First-principles data

metal-ferroelectric-metal stack of (111)-oriented Pca2_1 ZrO2 and N-terminated VN(111) at zero bias, 6 cation planes thick, rock-salt VN strained to fit the film, abrupt single-domain model, polarization counted from cubic fluorite, at the interface that the polarization points toward
functional: r2SCAN+rVV10
remark: not checked against measurements; the electrode is strained by up to 6.5%; an electrode reconstructed
areal density of contacts from the film's Zr to the electrode's V: 13.1 per nm²
shortest length of contacts from the film's Zr to the electrode's V: 3.02 Å
mean length of contacts from the film's Zr to the electrode's V: 3.29 Å